First-principles data

c-boron nitride, P_B defect, charge state q = 0; r²SCAN; d(P–B) to the closest B atom 1.88 Å; radial force constant of the shortest P–B pair 15.7 eV/Å²